BEEF-vdW predicts that a neutral Cu monovacancy in hexagonal Nb₂CuZn₃ in P6₃/mmc (supercell size: 36 atoms) has a density of electronic states g(E) within roughly 0.4 eV on either side of the Fermi level of 0.888 states/eV per atom.
rVV10 predicts that a neutral S-on-Mo antisite (site 2 of 2) in VMo2NbS8 in Cm (24-atom cell) has a density of electronic states g(E) within roughly 0.4 eV on either side of the Fermi level of 0.471 states/eV per atom.
HISS gives a neutral Ga vacancy in AgGa2Al5 in C2/m (32-atom cell) a density of electronic states g(E) within roughly 0.4 eV on either side of the Fermi level of 0.302 states/eV per atom.
PBEsol predicts that In substituting for Mg in MgV2O4 in I41/amd (1 in 4) (remark: not the ground state) has a density of electronic states g(E) within roughly 0.4 eV on either side of the Fermi level of 0.624 states/eV per atom, a spin polarization near E_F of 69.80 %, a net spin magnetic moment per cell of 16.39 μB and a maximum site-projected spin moment of 1.640 μB.
r2SCAN gives monoclinic Cr₁₅Sb in Cm (pair arrangement: intermediate) a density of electronic states g(E) within roughly 0.4 eV on either side of the Fermi level of 0.878 states/eV per atom.
MS0 gives a neutral S antisite on the Hf site in trigonal ordered Hf₀.₅Zr₀.₅S₁.₅Te₀.₅ in P3̄m1 (supercell size: 36 atoms) a density of electronic states g(E) within roughly 0.4 eV on either side of the Fermi level of 0.258 states/eV per atom.
r2SCAN predicts that orthorhombic ordered YAs₀.₂₅P₀.₅Sb₀.₂₅ in Cmmm has a density of electronic states g(E) within roughly 0.4 eV on either side of the Fermi level of 0.098 states/eV per atom and a ΔE_mix vs. Cmmm Y₄As₃Sb and Cmmm Y₄P₃Sb of 16.33 meV atom⁻¹.
r2SCAN+SOC predicts that a substitutional Ta impurity at the Ti site in tetragonal ordered Hf₀.₈Ti₀.₂C in I4/m (1-in-4 replacement) has a density of electronic states g(E) within roughly 0.4 eV on either side of the Fermi level of 0.130 states/eV per atom.